Computed values

Compound, Case, Theory, Remark, Base-10 logarithm of the per-bond Eyring rate in s⁻¹ at 80 °C and an etchant concentration of 1 mol L⁻¹
the aqueous cleavage of the Si-O bond of SiF3-OB(OH)2 (a cluster model of borosilicate glass) by OH⁻, "3 further explicit waters, etchant at 1 mol/L, associative path", ωB97M-V/C-PCM//B3LYP-D4, this method missed its lab check; the change with temperature is unreliable, 2.5